Simulation summary

| Crystal | System | Functional | Remark | Harmonic wavenumber [cm-1] |
|---|---|---|---|---|
| clean Si(001)-(2×1) surface | band of the wag of SiH2 bonded to C and Si (mixed with the rock of CH3 bonded to Si; one mode per cell) at the reacting site after the step SiH3CH3(g) → SiH2CH3* + H* (at the two atoms of one dimer (bare Si and bare Si)), 2.4 nm² surface cell | rev-vdW-DF2 | the product may have lower forms | 649 |